{"formula": "a shorted capacitor of wurtzite Zn0.67Mg0.33O (0001) between Rh-ended RhAl(001) electrodes", "case": "8 cation planes thick, ordered alloy with zigzag chains of the rarer cation, CsCl-type RhAl strained to fit the film, abrupt single-domain model", "xc": "PBEsol on r2SCAN+rVV10 geometries", "remark": "not checked against measurements; the electrode is strained by up to 5.8%; a band edge may be pinned at the Fermi level", "electric field across the film thickness (negative when opposing the polarisation) [MV/cm]": 1.5}
{"formula": "perovskite SrZrO3 containing 1 Sr vacancy and 2 interstitial H per 8 formula units", "case": "lowest arrangement found, stress-free, space group Pm, pseudocubic axes a ≤ b ≤ c, single domain at 0 K and fixed strain", "xc": "DFT (PBEsol)", "remark": "not checked against measurements; the cell is polar, so this may be a frozen ferroelectric's response", "ΔD/(ε0 ΔE) along b between E = ±1 MV/cm": 35.4, "induced polarisation along the b axis at 1 MV/cm [μC/cm²]": 3.05, "stored energy density at 1 MV/cm along the b axis [J/cm³]": 1.52}
{"formula": "amorphous In-Ga-Zn-O (In:Ga:Zn = 1:4:1)", "case": "Ga atom (with a share of the trapped electrons; neighbours O at 1.85, 1.91 and 2.02 Å; nearest metal In at 2.67 Å; 1.52 Å from the defect) at an O vacancy (charge 0; the missing O was bonded to 1 In, 1 Ga and 1 Zn; nearest metals Ga at 1.5 Å, In at 1.6 Å, Zn at 2.2 Å, Ga at 3.3 Å and Ga at 3.6 Å)", "xc": "DFT (r2SCAN)", "remark": "a learned potential made the glass", "s-electron gain inside the atomic sphere vs. the same atom with no defect": 0.08}
{"formula": "c-Si", "case": "pair made of a substitutional gallium dopant and a chromium interstitial, charge +1, spin 2, about Cs symmetry, nucleus: Ga with 4 Si at 2.33 to 2.54 Å and 1 Cr at 2.46 Å, part of the defect, 2.46 Å from the atom with the most spin", "xc": "hybrid DFT (HSE06)", "remark": "the isotropic part lacks core polarization", "gallium-69 hyperfine parameter along the principal axis of weakest coupling [MHz]": -12.9, "middle principal value of A(⁶⁹Ga) by magnitude [MHz]": -19.7, "⁶⁹Ga principal hyperfine coupling constant (largest in magnitude) [MHz]": -36.2}
{"formula": "monoclinic HfO2", "case": "iron interstitial, net spin 2 μB at charge 0 and 1 μB at charge -1", "xc": "DD-r2SCAN", "remark": "a lower electronic state was found; the host also self-traps holes; such values missed their lab check", "classical (Franck-Condon) emission energy for radiative hole capture at charge -1 [eV]": 4.92}
{"formula": "fluorinated (-111)-oriented slab of monoclinic ZrO2 with 18.0 × 10¹⁴ fluorine atoms per cm²", "case": "reaction Zr* + 4 F* + 4 CF3COOH(g) → Zr vacancy + Zr(CF3COO)4(g) + 4 HF(g) at a top Zr atom (originally bonded to 6 F; already out on the surface, 6.4 Å from its lattice site), in a rebuilt form of the surface, 1.33 nm² cell", "xc": "RPBE//r2SCAN+rVV10", "remark": "r2SCAN+rVV10 missed its lab check on which materials etch; the surface has many rebuilt forms, and lower ones may exist; the surface is metastable, as it has a lower form", "overall reaction energy, normalized per atom removed [eV]": 2.75}
{"formula": "a-LaAlO3", "case": "reaction La-O + H2 → La-H + H-O of one molecule with one La-O bond, at one 2.22 Å bond picked for a low product, with the attacked La bonded to 6 O, and the leaving O to 3 La at angles of 118° and 127° to the bond", "xc": "transition-state theory on r2SCAN+rVV10", "remark": "not checked against measurements; a learned potential made the glass; the search is unsure in glasses with a metal; the attacked bond doesn't fully break; no tunnelling or back reaction", "log₁₀ k (k in s⁻¹, from the reactant complex, 400 °C)": 9.5, "lg r at 400 °C (reaction frequency r per bond in s⁻¹, gas uptake equilibrated at 1 bar)": 2.3, "log₁₀ k (k in s⁻¹, from the reactant complex, 900 °C)": 10.8, "lg r at 900 °C (reaction frequency r per bond in s⁻¹, gas uptake equilibrated at 1 bar)": 4.2}
{"formula": "amorphous Ga-Zn oxide (Ga:Zn = 1:1)", "case": "O atom (neighbours Ga at 1.86 Å (which has 5 O), Ga at 1.88 Å (5 O), Zn at 1.94 Å (4 O), Zn at 2.45 Å (4 O); 2.51 Å from the defect) at interstitial H (charge -1; as H on metal; nearest metals Zn at 1.7 Å, Ga at 1.8 Å, Zn at 3.1 Å, Zn at 3.2 Å and Ga at 3.2 Å)", "xc": "r2SCAN ΔSCF", "remark": "not checked against measurements; a learned potential made the glass; usually not the lowest form at this charge; without the cell's charged background, about 0.2 eV higher per unit of positive charge", "XPS chemical shift ΔEb of the O 1s level relative to its mean in the defect-free film [eV]": -0.80}
{"formula": "amorphous In-Ga oxide (In:Ga = 1:2)", "case": "Ga atom (with a share of the trapped electrons; neighbours O at 1.83, 1.84 and 1.92 Å; nearest metal In at 2.54 Å; 3.7 Å from the defect) at interstitial H (charge -1; as a hydroxyl; nearest metals Ga at 2.4 Å, Ga at 2.4 Å, Ga at 2.5 Å, In at 2.6 Å and Ga at 3.1 Å)", "xc": "DFT (r2SCAN)", "remark": "a learned potential made the glass; metals trap two of the electrons, and in HSE06 such forms are almost never as stable as charge +1; includes a lasting rearrangement of the glass", "s-electron gain inside the atomic sphere vs. the same atom with no defect": 0.06}
{"formula": "α-quartz GeO2", "case": "pair made of a substitutional hafnium impurity at the germanium site and a substitutional nitrogen impurity at the oxygen site, charge +1, spin 1, about C1 symmetry, nucleus: O with 1 Ge at 1.73 Å and 1 Hf at 1.92 Å, 2.82 Å from the atom with the most spin", "xc": "hybrid DFT (HSE06)", "PAW-sphere p spin population of the atom [electrons]": 0.020}
{"formula": "SiH2Cl2/F-covered GaN(0001), 3 F per 4 top Ga", "case": "coverage 0.95 per nm², reacted: split into SiH2Cl (on F and Ga) and Cl (on Ga), 1 Si-Cl bond opened", "xc": "ωB97M-V//r2SCAN+rVV10", "remark": "not checked against measurements; the slab has an unscreened polarization field; other products may be lower", "E_ads for reactive adsorption from the gas phase (negative if exothermic) [eV]": -2.00}
{"formula": "ligand redistribution SiH2I2(g) + Ga(CH3)3(g) → SiHI2CH3(g) + GaH(CH3)2(g)", "xc": "r2SCAN-D4//ωB97X-D3(BJ)", "remark": "not checked against measurements", "activation enthalpy at 298 K relative to the separated reactants on the singlet surface [kJ/mol]": 68.4}
{"formula": "Pb at the Σ5 (210)[001] symmetric tilt grain boundary in bcc Mo", "case": "one solute atom per 0.89 nm²", "xc": "DFT (PBEsol)", "remark": "only its sign in r2SCAN was checked against measurements", "Rice-Wang embrittlement energy per solute atom, signed negative for embrittlers and positive for cohesion enhancers, solute not redistributed after cleavage [eV]": -1.95}
{"formula": "wurtzite AlN", "case": "pair made of a substitutional beryllium impurity at the aluminum site and a substitutional yttrium impurity at the aluminum site, in its lowest form at each charge", "xc": "DFT (r2SCAN)", "remark": "not checked against measurements", "defect relaxation volume for q = 0 [Å3]": 7.1, "dE_f/dε for biaxial strain in the (001) plane, tension positive, q = 0 [meV/%]": -162, "strain derivative of the defect formation energy for uniaxial stress along [100] (tensile strain positive), charge state 0, minimum over defect orientations [meV/%]": -90, "dE_f/dε for uniaxial stress ∥ [100] (ε > 0 in tension, q = 0, max. over orientations) [meV/%]": -31}
{"formula": "V2N", "sg": "P-31m, No. 162", "case": "bound O–vacancy pair, with the vacancy on the N site,, the lowest of the inequivalent N sites, O next to 6 V, including the vacancy's formation, O taken from O2 gas, removed N referred to the pure element", "xc": "DFT (r2SCAN)", "remark": "not checked against measurements", "energy of solution ΔE_sol (ZPE not included) [eV]": -0.82, "dissolution energy including zero-point vibrational energy [eV]": -0.78}
{"formula": "gaseous SnCl3(NiPr2)", "case": "name: trichloro(diisopropylamido)tin", "xc": "G0W0@ωB97X-D3(BJ)//ωB97X-D3(BJ)", "remark": "not checked against measurements", "BE of occupied level 14 (levels counted from the highest, degeneracies grouped) [eV]": 14.5, "BE of occupied level 15 (levels counted from the highest, degeneracies grouped) [eV]": 14.8, "BE of occupied level 16 (levels counted from the highest, degeneracies grouped) [eV]": 15.3, "BE of occupied level 17 (levels counted from the highest, degeneracies grouped) [eV]": 15.8, "BE of occupied level 18 (levels counted from the highest, degeneracies grouped) [eV]": 16.5, "BE of occupied level 19 (levels counted from the highest, degeneracies grouped) [eV]": 17.2}
{"formula": "initially unpassivated silver (111) surface with hydrogen adsorbed to an areal density of 27.8 atoms/nm²", "case": "0.86 nm² cell", "xc": "r2SCAN+rVV10", "remark": "a rebuilt layer, which a real surface needn't reach", "average Bader charge, before surface modification, on surface Ag atoms that receive 3 added H [e]": 0.02, "mean Bader charge of surface Ag bonded to 3 added H, after modification [e]": 0.19, "avg. Ag-Ag back bond length, surface before modification, intact bonds, surface Ag with 3 added H [Å]": 2.880, "mean bond distance from surface Ag carrying 3 added H to its back-bonded Ag neighbours, intact bonds, after modification [Å]": 2.896}
{"formula": "non-crystalline In-Zn oxide of metal composition In:Zn = 5:1", "case": "O atom (bonded to 3 In; 2.37 Å from the defect) at an O vacancy holding two H (charge +2; as one H on metal and a hydroxyl; the missing O was bonded to 3 In; nearest metals In at 1.9 Å, In at 2.2 Å, In at 2.7 Å, In at 3.1 Å and In at 3.3 Å)", "xc": "HSE06 on r2SCAN geometries", "remark": "such values missed their lab check; a learned potential made the glass", "¹⁷O quadrupole coupling C_Q (eQV_zz/h) [MHz]": 4.71}
{"formula": "TiSi2", "sg": "Cmcm, No. 63", "case": "hafnium diffusing by the vacancy mechanism, on Ti's site, paired with a vacancy of Ti, axes a < c < b", "xc": "RPBE on r2SCAN geometries", "remark": "not checked against measurements", "solute–vacancy binding enthalpy at 0 K (positive when the pair is bound) [eV]": 0.05}
{"formula": "a Si dangling bond (backed by three N) with added SH near the interface of Si3N4 on the polar faces of GaN", "case": "5.1 Å into the amorphous Si3N4 from interface 2, the N face, (000-1), of GaN against Si3N4", "xc": "hybrid DFT (HSE06)", "remark": "one site in one model; a lower structure may be missing; the passivant also bonds to other atoms; its rebonding leaves an atom further out short of a bond; its depth differs with its charge; this method missed its lab check", "(+2/0) charge transition level above the VBM of GaN [eV]": 1.84}
{"formula": "a 4-atom Zn cluster on bare GaAs(110)", "case": "lowest form found, unreacted with the surface", "xc": "r2SCAN+rVV10", "remark": "this method missed its lab check; the flat form isn't level", "average adatom–adatom binding energy per atom of the cluster, isolated-adatom reference (positive = attractive) [eV]": 0.02, "energy per atom relative to the bulk metal [eV]": 0.64, "per-atom atomisation energy of the adsorbed cluster into gas-phase atoms, leaving the clean slab [eV]": 1.04, "E_frag (2 + 2 atoms, fragments adsorbed) [eV]": 0.32}
{"formula": "α-cristobalite SiO2(101) surface with 4.9 single silanol groups per nm²", "case": "Mg atom (in C7H9MgO3; bonded to C, and to 3 O of the surface) of the adsorbed product of the step O-Mg(EtCp)* + O3 → O-Mg(EtCpO3)* (earlier: Mg(EtCp)2 binds at O-H and loses EtCp as EtCpH), coverage 0.61 per nm²", "xc": "r2SCAN ΔSCF on r2SCAN+rVV10 geometries", "remark": "its lab check passed, but had no case like this; its calibration, in a metal, may not carry over; the product may have lower forms", "EB(Mg 2p3/2) (adsorbate-free surface E_vac = 0, calibrated to one experimental line) [eV]": 56.09}
{"formula": "the reaction Rh(acac)3* → Rh(acac)2* + acac* on Rh(211) precovered with 1.1 acac per nm²", "case": "1.78 nm² cell, acac: acetylacetonate", "xc": "harmonic transition-state theory on optB88-vdW//rev-vdW-DF2", "remark": "the same calculation in rev-vdW-DF2 missed its lab check on clean surfaces' barriers; any barrier to entering the layer is left out; DFT didn't follow the whole path; may be too fast, as any rise to the separated fragments isn't counted", "log10 of the reactive sticking coefficient at 300 °C, neglecting site blocking by the layer": 0.0}
{"formula": "bilayer of GaSe-type Ga2SSe (S-Ga-Ga-Se from the bottom) on GaSe in AbbA AbbA stacking", "case": "sites lettered from the bottom, anions in capitals, strained to a common lattice", "xc": "optB86b-vdW", "remark": "not checked against measurements", "electrostatic potential jump from the vacuum below to the vacuum above [mV]": 281.7}
{"formula": "hydrogen interstitial defect in amorphous In-Ga-Zn oxide of metal composition In:Ga:Zn = 1:1:2", "case": "162-atom sample no. 8", "xc": "HSE06 + transition-state theory with r2SCAN prefactors", "remark": "a learned potential made the glass; the activation energy is too high, to judge by measurements", "log10 of the defect diffusion coefficient in cm²/s at 100 °C, with the Fermi level at the CBM and trapping at charge -1": -15.5, "log10 of the defect diffusion coefficient in cm²/s at 200 °C, with the Fermi level at the CBM and trapping at charge -1": -12.6, "log10 of the defect diffusion coefficient in cm²/s at 300 °C, with the Fermi level at the CBM and trapping at charge -1": -10.8, "log10 of the defect diffusion coefficient in cm²/s at 400 °C, with the Fermi level at the CBM and trapping at charge -1": -9.5}
{"formula": "solid Fe(C11H5F6N3)(hfac)2 (C11H5F6N3 has SMILES FC(F)(F)c1cc(C(F)(F)F)nc(-c2ccccn2)n1)", "case": "molecular crystal, space group P21/c, 4 formula units per primitive cell", "xc": "r2SCAN-D4//rev-vdW-DF2", "remark": "the same calculation in rev-vdW-DF2 missed its lab check on differences between like compounds", "magnitude of the static lattice energy (vibrations neglected) [kJ/mol]": 160.8, "approximate solid-to-gas enthalpy change at 298 K (static energy change − 2RT) [kJ/mol]": 155.8, "static sublimation energy (D4 dispersion term only) [kJ/mol]": 96.8}
{"formula": "0.25 ML O(fcc)/Ir(111)-(2×2)", "case": "Si atom (bonded to 2 C and 2 Cl) of intact adsorbed SiMe2Cl2, coverage 0.98 per nm²", "xc": "RPBE ΔSCF on r2SCAN+rVV10 geometries", "remark": "its lab check passed, but had no case like this; at best metastable, as a reacted form is lower", "BE(Si 2p3/2) relative to the Fermi edge with single-line experimental calibration [eV]": 101.62}
{"formula": "AlP (F-43m) with Zn on 3.12% of the Al sites (7.6×10²⁰ cm⁻³)", "case": "periodic array of neutral dopants, at the undoped r2SCAN lattice, no spin-orbit coupling", "xc": "DFT (r2SCAN)", "remark": "not checked against measurements", "distance of EF below the VB edge [eV]": 0.115, "depth of the Fermi level below the CBM [eV]": 1.994}
{"formula": "gaseous SnH2(PH3)", "case": "name: dihydrido(phosphine)tin", "xc": "binary-encounter-Bethe (BEB) theory on G0W0 levels//ωB97X-D3(BJ)", "remark": "not checked against measurements", "total EI cross section (50 eV) [Å²]": 11.3, "total EI cross section (70 eV) [Å²]": 10.9, "total EI cross section (100 eV) [Å²]": 9.85, "total EI cross section (200 eV) [Å²]": 7.01, "total EI cross section (500 eV) [Å²]": 3.79, "total EI cross section (1000 eV) [Å²]": 2.22}
{"formula": "H interstitial in amorphous In-Hf-O (In:Hf = 5:1)", "case": "155-atom sample no. 6, Fermi level at the conduction band minimum, against ½H2", "xc": "HSE06 (relaxed in HSE06)", "remark": "a learned potential made the glass; not checked against measurements", "formation energy at the most stable site in charge state +1 [eV]": -1.29, "formation energy at the energetically preferred site for net charge -1, taking only the hydride form for the -1 state [eV]": 0.89}
{"formula": "SiH2Cl2* → SiH2Cl* + Cl* step on CsCl-type RuSi(110) with Ru/Si termination and a PF3 precoverage of 3.1 nm⁻²", "case": "0.97 nm² cell", "xc": "harmonic transition-state theory on optB88-vdW//rev-vdW-DF2", "remark": "the same calculation in rev-vdW-DF2 missed its lab check on clean surfaces' barriers; it may split as it lands; the barrier may be too high, as the path starts above the reactants' lowest state", "base-10 logarithm of the forward reaction rate constant in s⁻¹ at 200 °C": 4.4, "base-10 logarithm of the forward reaction rate constant in s⁻¹ at 300 °C": 5.8, "base-10 logarithm of the forward reaction rate constant in s⁻¹ at 400 °C": 6.8}
{"formula": "interstitial O near the interface of HfO2/SiO2 on Si(001)", "case": "2.7 Å into the amorphous SiO2 from interface 2, the first interface of SiO2 with HfO2, bonded to 2 Si at charge -1, bonded to 2 Si at charge -2", "xc": "hybrid DFT (HSE06)", "remark": "one site in one model; its rebonding leaves an atom further out short of a bond", "net spin moment of the cell at charge -1 [Bohr magnetons]": 1, "length of the shortest bond formed by the O atom, with Si, charge state -1 [Å]": 1.606, "IAO charge on the oxygen atom (q = -1) [e]": -0.93, "max. Hirshfeld spin per atom (Si, q = -1) [Bohr magnetons]": 0.50}